First-principles data

| formula | symmetry | theory | remark | B0 [GPa] |
|---|---|---|---|---|
| Ti3WAu2 | P4/mmm | MACE-MPA-0 (machine-learned potential) | - | 145 |
| CuV2Si | No. 123 | hybrid DFT (HSE06) | - | 196 |
| AlInMgSeS3 | No. 1 | PET-OMAD-S (machine-learned potential) | - | 35 |
| Hg2Mg4Se2TeS3 | No. 5 | SevenNet-0 (machine-learned potential) | - | 44 |
| ScSbCr2O6 | No. 146 | PET-OMat-S (machine-learned potential) | not the ground state | 145 |
| Al3Cu3Ir2NiHf3 | No. 44 | DFT-PBEsol | - | 177 |
| RhIrHfMg | No. 216 | DFT (LDA) | - | 202 |
| In2SnTe | I-42d | PET-OMAD-S (machine-learned potential) | - | 35 |
| Zr2CuSn | P4/mmm | HSE12s | - | 109 |
| Al2InNAs2 | No. 8 | PET-OMat-S (machine-learned potential) | - | 79 |
| Pb2RuSrO6 | No. 148 | SevenNet-l3i5 (machine-learned potential) | - | 82 |
| GaGd3O | No. 221 | DFT (r2SCAN) | not the ground state | 79 |